Calculated properties

Within HSE06 (partly with r²SCAN force constants) + T-matrix and Boltzmann transport, a Pt dopant on a C site (Pt_C) in 3C-silicon carbide (BTE-RTA, T = 300 K, q = +2, n_def = 1e20 cm⁻³, carrier-phonon scattering not included) (remark: the same calculation in r2SCAN missed its lab check on dopants that give free carriers; the defect's scattering is probably a little low; from a small supercell, whose images affect the defect strongly) is found to have a phonon frequency at 50% cumulative lattice thermal conductivity of 5.8 THz and a MFP below which phonons contribute 50% of the lattice thermal conductivity of 160 nm.
Cr on Si's site in diamond cubic Si (Fd-3m) (neutral, 2 unpaired electrons, 1e20 defects/cm³, 300 K, relaxation-time approximation) was studied in r²SCAN + T-matrix and Boltzmann transport (remark: this method missed its lab check; leaves out scattering by the defect's spin or reorientation), where its phonon frequency at 50% cumulative lattice thermal conductivity equals 1.6 THz and its MFP below which phonons contribute 50% of the lattice thermal conductivity equals 1500 nm.
A F dopant on an O site (F_O) in rhombohedral indium gallium zinc oxide (ZnInGaO4) (R3m) (RTA at 300 K, ordered model, O site with 1 Ga and 3 Zn neighbors, q = +1, defect density 1e20 cm⁻³, without phonon-carrier scattering) was studied in HSE06 (partly with r²SCAN force constants) + T-matrix and Boltzmann transport (remark: the same calculation in r2SCAN missed its lab check on dopants that give free carriers; the defect's scattering is probably a little low; the real, disordered material conducts heat much less well), where its phonon frequency at 50% cumulative lattice thermal conductivity equals 1.6 THz and its MFP below which phonons contribute 50% of the lattice thermal conductivity equals 210 nm.